Calculated properties

RPBE predicts that the (101̄0) face of VAs in P6₃/mmc, #194 has a RPBE ΔE_ads(*N) of -0.10 eV. HSE06 hybrid DFT predicts that Pa₃Ho₃Ce₂O₁₆ in P4̄m2, #115 has a density ρ of 9.36 g/cc and a decomposition energy ΔEd (compound minus competing phases) of 8 meV atom⁻¹. r2SCAN meta-GGA predicts that Hf₇Sc₃C₉ in R3̄m, #166 (remark: the magnetic order is undecided) has a magnetic moment per atom of 0.02 μB/atom. r2SCAN+rVV10 gives the (001) surface of Hf2CI2 in P21/m a work function of 3.78 eV. HSE06 hybrid DFT predicts that TbS₃H₃ in P6₃/m, #176 (remark: 4f levels left out) has a calculated electronic band gap of 3.16 eV. r2SCAN meta-GGA predicts that Pt₆Co in P3̄m1, #164 has an enthalpy of formation of -0.04 eV/atom. r2SCAN+U, at the ground state's structure predicts that Lu₄Rb₃CsO₈ in R3̄m, #166 has an estimated EC − E_5d(Ce³⁺) of 0.03 eV. HSE06 hybrid DFT gives ZnB₆N₆ in P31m, #157 a calculated Eg (direct) of 3.00 eV. r2SCAN+rVV10 predicts that MoNbInO₇ in P2₁/m, #11 has a density ρ of 5.30 g/cc, a decomposition energy ΔEd (compound minus competing phases) of 95 meV atom⁻¹ and an E_coh of 5.82 eV/atom. HSE06 hybrid DFT predicts that Bi₄TeSe₄S in R3̄m, #166 has a calculated Eg (direct) of 0.76 eV. r2SCAN+rVV10 predicts that GaSbTe₂ in Pnma, #62 has a magnetic moment per atom of 0.00 μB/atom. DFT-LDA predicts that Ta₂Mg₂C₃ in R3̄m, #166 has a volume of 12.5 Å³ per atom.